Simulation summary

Compound & Case & Method & Remark & Energy change on moving the solute from a substitutional site in bulk Ir to the free-surface site where cleavage leaves it [eV] \\
\hline
P at the Σ9 (221)[1-10] symmetric tilt grain boundary in fcc Ir & one solute atom per 0.89 nm² & r2SCAN & not checked against measurements & -3.55 \\